Computed values

rMS-RPBEl gives the (111) face of RhIn2 [Fm-3m] (film 14.5 angstroms in thickness) an E_vac − EF of 3.92 eV.
rev-vdW-DF2 predicts that the (110) surface of Heusler ZrNi2Ga [Fm-3m] (6.4 Å film) has an E_vac − EF of 4.03 eV.
LDA predicts that the (11-20) face of Ni2AgCuIn2 [P3m1] (film 4.3 angstroms in thickness) has an E_vac − EF of 4.36 eV.
LDA gives the (100) face of Sr2Ti2As2OF2 [I4/mmm] (film 4.0 angstroms in thickness) an E_vac − EF of 3.23 eV.
HSE06 predicts that the (10-11) face of Ti7Sn4 [R-3m] (film 14.3 angstroms in thickness) has an E_vac − EF of 3.71 eV.
r2SCAN gives the (100) face of TiNb3C2N2 [I4/mmm] (film 6.6 angstroms in thickness) an E_vac − EF of 3.19 eV.
PBEsol predicts that the (110) surface of TiAgCuAl [P4mm] (6.0 Å film) has an E_vac − EF of 4.33 eV.
MS0 predicts that the (101) face of NiSe [P42/mnm] (film 9.3 angstroms in thickness) has an E_vac − EF of 5.19 eV.
LDA gives the (110) face of Ag2O3 [Fdd2] (film 4.0 angstroms in thickness) an E_vac − EF of 6.58 eV.
r2SCAN gives the (110) face of Cu4Si [I4/m] (film 4.0 angstroms in thickness) an E_vac − EF of 4.23 eV.
v2-sregTM gives the (101) face of Zr3Au2In [P4/mmm] (film 12.0 angstroms in thickness) an E_vac − EF of 3.98 eV.
MS-B86bl predicts that the (110) face of Cr3Pd2 [I4/mmm] (film 7.8 angstroms in thickness) (remark: doubtful: the cells may be in different spin or electronic states, so their differences needn't come from the stated change) has an E_vac − EF of 4.66 eV.
PBEsol predicts that the (100) face of Be4B [P4/nmm] (film 10.0 angstroms in thickness) has an E_vac − EF of 4.89 eV.
LDA predicts that the (001) face of CaScSb [I4/mmm] (film 16.0 angstroms in thickness) has an E_vac − EF of 2.32 eV.
HSE06 gives the (110) face of Co4PdAl5 [P4/mmm] (film 7.9 angstroms in thickness) an E_vac − EF of 4.73 eV.
PBEsol predicts that the (110) face of Mg3Au2In [P4/mmm] (film 9.4 angstroms in thickness) has an E_vac − EF of 4.09 eV.
HSE06 predicts that the (110) surface of CoPtNi2Al4 [P4mm] (6.1 Å film) (remark: doubtful) has an E_vac − EF of 4.93 eV.
optPBE-vdW gives the (110) surface of V5Sb4 [I4/m] (6.9 Å film) an E_vac − EF of 4.55 eV.
PBEsol predicts that the (100) surface of TaSiP [P4/nmm] (5.1 Å film) has an E_vac − EF of 4.82 eV.
PBEsol predicts that the (100) surface of Y2Ni2Cu3 [C2/m] (4.4 Å film) has an E_vac − EF of 3.11 eV.
r2SCAN predicts that the (001) face of V2W5 [C2/m] (film 13.7 angstroms in thickness) has an E_vac − EF of 3.92 eV.
PBEsol gives a (101) slab of TaIr (~11 Å slab cut parallel to {210} of the cubic parent structure, with Rh occupying the outermost Ir sites) an E_vac − EF of 4.61 eV.
HSE06 predicts that the (010) surface of VMo2 [Cmcm] (13.0 Å film) has an E_vac − EF of 4.57 eV.
r2SCAN+D3(BJ) predicts that the (110) face of ordered Hf0.8Ti0.2N [I4/m] (film 5.0 angstroms in thickness) has an E_vac − EF of 2.83 eV.